Formula  System  Theory  Remark  Electron affinity χ [eV]
chromium sulfide chloride  two-dimensional (2D) nanosheet, two layers, turned 180°, Cl over Cl  LAK  doubtful  5.65